Computed values

orthorhombic PbRbI2Br (#47) was studied in DFT-r2SCAN, where its conduction-band effective mass equals 0.53 m0.

rhombohedral ordered NaTa0.5Nb0.5O3 (#148) was studied in DFT-PBEsol (remark: doubtful), where its conduction-band effective mass equals 0.46 m0.

Within rev-vdW-DF2, tetragonal SbAlO3 (#99) (P = 0.5 GPa) is found to have a conduction-band effective mass of 0.33 m0.

monoclinic ordered Ge0.1875Si0.8125 (#6) was studied in GFN1-xTB (tight binding) (remark: doubtful), where its conduction-band effective mass equals 0.31 m0.

Within DFT-PBE, NaLiSe (F-43m) (-0.75% biaxial strain in the (001) plane) is found to have a conduction-band effective mass of 0.26 m0.

Within PBE+D3, trigonal Zn3S2Se (#156) (P = 6 GPa) is found to have a conduction-band effective mass of 0.16 m0.

Within RPBE, tetragonal WSe3 (tungsten triselenide) (#130) is found to have a conduction-band effective mass of 0.73 m0.

tetragonal BaO (barium oxide) (#129) (lattice fixed to that of PbO) was studied in vdW-DF-cx, where its conduction-band effective mass equals 0.40 m0. Experiment gives unstrained BaO (phase not stated) an electron mass of 0.86 m_e (500 to 700 K, polaron, Hall mobility).

orthorhombic Al3B5N8 (#44) (P = 1.5 GPa) was studied in PBE+D3(BJ), where its conduction-band effective mass equals 0.86 m0.

Within DFT (LDA), trigonal B3NPAs (#156) (remark: doubtful) is found to have a conduction-band effective mass of 0.34 m0.

Within GFN1-xTB (tight binding), GeSi5N8 (Pm) (+1.5% biaxial strain in the (001) plane, other dimensions held) is found to have a conduction-band effective mass of 0.94 m0.

Sr3HfSnO7 (I4mm) (+0.75% biaxial strain in the (001) plane) was studied in revPBE, where its conduction-band effective mass equals 0.47 m0.

orthorhombic VLiK2S4 (#70) ((001)-plane biaxial strain: +1%) was studied in DFT-PBEsol, where its conduction-band effective mass equals 1.61 m0.

cubic perovskite potassium lead tribromide was studied in DFT (LDA), where its conduction-band effective mass equals 0.18 m0.

BaPO3 (P21/c) (-1.5% uniaxial strain along [100]) was studied in rSCAN (remark: doubtful), where its conduction-band effective mass equals 1.68 m0.

Within DFT-PBE, rhombohedral ordered W0.75Mo0.25O3 (#148) ((11-20)-plane biaxial strain: -1%) (remark: doubtful) is found to have a conduction-band effective mass of 0.24 m0.

Within DFT-PBE, BaPbSn2O6 (I-42m) (-3% biaxial strain in the (001) plane) is found to have a conduction-band effective mass of 0.51 m0.

Within DFT-PBE, orthorhombic MgGeN2 (Pna21) (-0.75% biaxial strain in the (001) plane) is found to have a conduction-band effective mass of 0.24 m0.

Within RPBE, monoclinic ordered Al0.625In0.125Ga0.25P0.25As0.75 (#6) (remark: doubtful) is found to have a conduction-band effective mass of 0.35 m0.

Within DFT-PBEsol, rhombohedral ordered Ge1.5Si1.5N4 (#146) ((10-10)-plane biaxial strain: -1%) is found to have a conduction-band effective mass of 0.38 m0.

Within PBE+D3(BJ), hexagonal ordered W0.5Mo0.5O2 (#187) is found to have a conduction-band effective mass of 0.66 m0.

Within DFT-PBEsol, MgMn3S4 (P-4m2) is found to have a conduction-band effective mass of 1.76 m0.

Within DFT (LDA), tetragonal ZnMg6S7 (#119) is found to have a conduction-band effective mass of 0.24 m0.

Within DFT-PBE, orthorhombic ordered Zr0.25Ti0.75O2 (#21) (uniaxial strain ε = -1% along [001]) is found to have a conduction-band effective mass of 0.69 m0.